Task: estimate the PBEsol+DMFT result for Al4Co5Ta (No. 123) (pressurized to 12 GPa).
Answer: largest lasting moment of a d shell in the paramagnet 0.115 μB, largest instantaneous moment of a d shell 1.370 μB and mass enhancement of the quasiparticles 1.281

Q: What does PBEsol+DMFT give for GaCr2VB4 (No. 47)?
A: The largest lasting moment of a d shell in the paramagnet is 0.310 μB, the largest instantaneous moment of a d shell is 1.921 μB and the mass enhancement of the quasiparticles is 1.316.

Task: estimate the PBEsol+DMFT result for Al3GaMn (No. 74) (under biaxial strain of +1.5% in the (001) plane).
Answer: largest lasting moment of a d shell in the paramagnet 0.590 μB, largest instantaneous moment of a d shell 2.001 μB and mass enhancement of the quasiparticles 1.517

Task: estimate the PBEsol+DMFT result for ZnCoNbSc (No. 99).
Answer: largest lasting moment of a d shell in the paramagnet 0.450 μB, largest instantaneous moment of a d shell 1.786 μB and mass enhancement of the quasiparticles 1.467

Q: What does PBEsol+DMFT give for Ni6Mn5Si (No. 71)?
A: The largest lasting moment of a d shell in the paramagnet is 3.659 μB and the largest instantaneous moment of a d shell is 3.791 μB.

Task: estimate the PBEsol+DMFT result for Pt4NiCu5 (P4/mmm) (+1% biaxial strain in the (001) plane).
Answer: largest lasting moment of a d shell in the paramagnet 0.466 μB, largest instantaneous moment of a d shell 1.007 μB and mass enhancement of the quasiparticles 1.212

Task: estimate the PBEsol+DMFT result for Mo (Fm-3m).
Answer: largest lasting moment of a d shell in the paramagnet 0.125 μB, largest instantaneous moment of a d shell 1.775 μB and mass enhancement of the quasiparticles 1.132

Task: estimate the PBEsol+DMFT result for VTi3C2P2 (No. 164) (+1.2% [0001] uniaxial strain).
Answer: largest lasting moment of a d shell in the paramagnet 0.155 μB, largest instantaneous moment of a d shell 1.786 μB and mass enhancement of the quasiparticles 1.128

Q: What does PBEsol+DMFT give for Ga2AuRh4Fe (No. 123) ((001) biaxial strain, ε_∥ = +3%, ε_⊥ = 0)?
A: The largest lasting moment of a d shell in the paramagnet is 2.963 μB and the largest instantaneous moment of a d shell is 3.103 μB.

Q: What does PBEsol+DMFT give for BaLuCuNiO5 (P4mm)?
A: The largest lasting moment of a d shell in the paramagnet is 1.031 μB, the largest instantaneous moment of a d shell is 1.527 μB and the mass enhancement of the quasiparticles is 3.343.

Task: estimate the PBEsol+DMFT result for SrCrMoO6 (Cm).
Answer: largest lasting moment of a d shell in the paramagnet 1.830 μB and largest instantaneous moment of a d shell 2.255 μB

Task: estimate the PBEsol+DMFT result for LiRuO3 (P21/m).
Answer: largest lasting moment of a d shell in the paramagnet 0.607 μB, largest instantaneous moment of a d shell 1.767 μB and mass enhancement of the quasiparticles 1.645

Q: What does PBEsol+DMFT give for Pt2TiS3Se3 (No. 146) (in the TiSn2S3Se3 lattice)?
A: The largest lasting moment of a d shell in the paramagnet is 0.062 μB and the largest instantaneous moment of a d shell is 1.426 μB.

Task: estimate the PBEsol+DMFT result for Fe2Ni (Immm).
Answer: largest lasting moment of a d shell in the paramagnet 1.609 μB, largest instantaneous moment of a d shell 2.307 μB and mass enhancement of the quasiparticles 3.402

Task: estimate the PBEsol+DMFT result for TiMnAu6 (P4/mmm).
Answer: largest lasting moment of a d shell in the paramagnet 3.881 μB and largest instantaneous moment of a d shell 3.942 μB

Q: What does PBEsol+DMFT give for AuAg3Ti3 (No. 65) (under biaxial strain of -2.4% in the (010) plane)?
A: The largest lasting moment of a d shell in the paramagnet is 0.577 μB, the largest instantaneous moment of a d shell is 1.753 μB and the mass enhancement of the quasiparticles is 1.480.

Q: What does PBEsol+DMFT give for Ni4PtFe (No. 65) ((100) biaxial strain, ε_∥ = +4.5%, ε_⊥ = 0)?
A: The largest lasting moment of a d shell in the paramagnet is 2.792 μB and the largest instantaneous moment of a d shell is 2.949 μB.

Task: estimate the PBEsol+DMFT result for NbTi2CrN4 (No. 119).
Answer: largest lasting moment of a d shell in the paramagnet 2.459 μB and largest instantaneous moment of a d shell 2.851 μB

Q: What does PBEsol+DMFT give for MgRh2S4 (Fd-3m)?
A: The largest lasting moment of a d shell in the paramagnet is 0.000 μB and the largest instantaneous moment of a d shell is 1.156 μB.

Task: estimate the PBEsol+DMFT result for Ir4NbMg3 (No. 65).
Answer: largest lasting moment of a d shell in the paramagnet 0.000 μB, largest instantaneous moment of a d shell 1.671 μB and mass enhancement of the quasiparticles 1.013

Q: What does PBEsol+DMFT give for PtCo4Ni3 (Pmm2)?
A: The largest lasting moment of a d shell in the paramagnet is 1.189 μB, the largest instantaneous moment of a d shell is 1.729 μB and the mass enhancement of the quasiparticles is 2.533.

Q: What does PBEsol+DMFT give for Nb2Sn2S7Se (P3m1)?
A: The largest lasting moment of a d shell in the paramagnet is 0.248 μB, the largest instantaneous moment of a d shell is 1.690 μB and the mass enhancement of the quasiparticles is 1.172.

Q: What does PBEsol+DMFT give for LaMnO3 (C2/m) (remark: not the ground state)?
A: The largest lasting moment of a d shell in the paramagnet is 3.867 μB and the largest instantaneous moment of a d shell is 3.964 μB.

Task: estimate the PBEsol+DMFT result for Cu12MoCr2 (No. 87).
Answer: largest lasting moment of a d shell in the paramagnet 3.907 μB and largest instantaneous moment of a d shell 4.054 μB